DFT results

compound & method & interface energy [J/m^2] \\
\hline
WB2 on GaN(0001) & r²SCAN & 1.26 \\
TiSe on SiGe(001) & r²SCAN & 0.87 \\